[r2SCAN with HSE06 band edges] wurtzite GaP (space group P63mc), Ga vacancy (remark: further charges may be stable): number of unpaired electrons in the +1 charge state = 0.00, number of unpaired electrons in the -2 charge state = 1, number of unpaired electrons in the -3 charge state = 0.00
[r2SCAN+rVV10 with HSE06 band edges] SnSiSe3 (space group P21/c), N on Se's site, site 4e at 0.51 0.72 0.81 (remark: further charges may be stable): number of unpaired electrons in the 0 charge state = 1, number of unpaired electrons in the -1 charge state = 0.00
[r2SCAN with HSE06 band edges] Zn3BeS4 (space group I-42m), Zn on S's site: number of unpaired electrons in the +2 charge state = 0.00, number of unpaired electrons in the +1 charge state = 1, number of unpaired electrons in the 0 charge state = 0.00, number of unpaired electrons in the -1 charge state = 1, number of unpaired electrons in the -2 charge state = 0.00
[r2SCAN with HSE06 band edges] huntite-type YAB, B_Al (remark: further charges may be stable): number of unpaired electrons in the 0 charge state = 0.00, number of unpaired electrons in the -1 charge state = 1, number of unpaired electrons in the -2 charge state = 0.00